crystal  space group  theory  calculated VBM–CBM gap [eV]
Ga3PO7  R3m  GGA-PBE  3.12